DFT results

Ba2MgZn3Al4 [P-4m2] was studied in DFT-r2SCAN, where its interband ε2 at 0.5 eV equals 40, its interband ε2 at 0.75 eV equals 30, its interband ε2 at 1 eV equals 21, its interband ε2 at 1.25 eV equals 15, its interband ε2 at 1.5 eV equals 18 and its interband ε2 at 2 eV equals 21.
CoCuSn4 [P4/mmm] was studied in DFT-r2SCAN, where its d ln M/d ln V equals 6.63 and its bulk modulus −V(∂P/∂V) equals 79.1 GPa.